{"compound": "triclinic C28H26Mn2N4O10", "space_group": "P-1", "method": "r2SCAN+rVV10", "stiffness coefficient c45 [GPa]": -5.1, "stiffness coefficient c46 [GPa]": 5.6, "stiffness coefficient c56 [GPa]": -6.1}